interface between Co3Cd and amorphous ZrO2 / r2SCAN meta-GGA (remark: a learned potential made the glass; this method failed a lab check: effective work function on HfO₂) / effective metal work function 4.03 eV
interface between Sr3Hf and amorphous ZrO2 / r2SCAN meta-GGA (remark: a learned potential made the glass; this method failed a lab check: effective work function on HfO₂) / effective metal work function 3.55 eV
interface between BiLa and amorphous Al2O3 / r2SCAN meta-GGA (remark: a learned potential made the glass; this method failed a lab check: effective work function on HfO₂) / effective metal work function 3.37 eV
interface between Nb3V and amorphous Al2O3 / r2SCAN meta-GGA (remark: a learned potential made the glass; this method failed a lab check: effective work function on HfO₂) / effective metal work function 3.78 eV
interface between MoSc and amorphous ZrO2 / r2SCAN meta-GGA (remark: a learned potential made the glass; this method failed a lab check: effective work function on HfO₂) / effective metal work function 3.61 eV
interface between PtSi and amorphous HfO2 / r2SCAN meta-GGA (remark: a learned potential made the glass; this method failed a lab check: effective work function on HfO₂) / effective metal work function 3.99 eV
interface between Ti3Cu and amorphous HfO2 / r2SCAN meta-GGA (remark: a learned potential made the glass; this method failed a lab check: effective work function on HfO₂) / effective metal work function 3.54 eV
interface between CrW and amorphous ZrO2 / r2SCAN meta-GGA (remark: a learned potential made the glass; this method failed a lab check: effective work function on HfO₂) / effective metal work function 4.11 eV
interface between Nb3Pt and amorphous ZrO2 / r2SCAN meta-GGA (remark: a learned potential made the glass; this method failed a lab check: effective work function on HfO₂) / effective metal work function 4.04 eV
interface between Au3Si and amorphous ZrO2 / r2SCAN meta-GGA (remark: a learned potential made the glass; this method failed a lab check: effective work function on HfO₂) / effective metal work function 4.32 eV
Hf3Mo on amorphous SiO2 / r2SCAN meta-GGA (remark: a learned potential made the glass) / effective metal work function 3.61 eV / Φ_m,vac (separated metal slab) 3.40 eV / unrelaxed W_ad 3.29 J/m^2
Pb3Ir on amorphous SiO2 / r2SCAN meta-GGA (remark: a learned potential made the glass) / effective metal work function 3.95 eV / Φ_m,vac (separated metal slab) 3.85 eV / unrelaxed W_ad 0.123 J/m^2
Ni3Tc on amorphous ZrO2 / r2SCAN meta-GGA (remark: a learned potential made the glass; this method failed a lab check: effective work function on HfO₂) / effective metal work function 4.40 eV
interface between Co3Be and amorphous ZrO2 / r2SCAN meta-GGA (remark: a learned potential made the glass; this method failed a lab check: effective work function on HfO₂) / effective metal work function 4.19 eV
interface between MgNi and amorphous ZrO2 / r2SCAN meta-GGA (remark: a learned potential made the glass; this method failed a lab check: effective work function on HfO₂) / effective metal work function 3.61 eV
Pt3Ru on amorphous SiO2 / r2SCAN meta-GGA (remark: a learned potential made the glass) / effective metal work function 5.03 eV / Φ_m,vac (separated metal slab) 5.29 eV / unrelaxed W_ad 0.482 J/m^2
Zn3Rh on amorphous ZrO2 / r2SCAN meta-GGA (remark: a learned potential made the glass; this method failed a lab check: effective work function on HfO₂) / effective metal work function 3.94 eV
interface between Ta3Ru and amorphous HfSiO4 / r2SCAN meta-GGA (remark: a learned potential made the glass; this method failed a lab check: effective work function on HfO₂) / effective metal work function 4.10 eV
Hf3Sc on amorphous HfO2 / r2SCAN meta-GGA (remark: a learned potential made the glass; this method failed a lab check: effective work function on HfO₂) / effective metal work function 3.48 eV
interface between Hf3Sc and amorphous Al2O3 / r2SCAN meta-GGA (remark: a learned potential made the glass; this method failed a lab check: effective work function on HfO₂) / effective metal work function 3.69 eV
Al3Y on amorphous Al2O3 / r2SCAN meta-GGA (remark: a learned potential made the glass; this method failed a lab check: effective work function on HfO₂) / effective metal work function 3.63 eV
interface between Pb3Ba and amorphous Al2O3 / r2SCAN meta-GGA (remark: a learned potential made the glass; this method failed a lab check: effective work function on HfO₂) / effective metal work function 3.44 eV
interface between V and amorphous HfO2 / r2SCAN meta-GGA (remark: a learned potential made the glass; this method failed a lab check: effective work function on HfO₂) / effective metal work function 3.75 eV
interface between Cr and amorphous HfO2 / r2SCAN meta-GGA (remark: a learned potential made the glass; this method failed a lab check: effective work function on HfO₂) / effective metal work function 3.88 eV